HSE06 run on YAG (YAG) in #230, carbon dopant on an yttrium site (remark: this method missed its lab check on levels) finished: full width at half maximum of the emission band at 300 K for hole capture at charge 0 = 1.17 eV
HSE06 run on zincblende aluminum phosphide, antimony dopant on a phosphorus site (remark: not converged with the cell's size) finished: 300 K emission peak width (FWHM) for capture of a CBM electron by the +1 charge state = 0.32 eV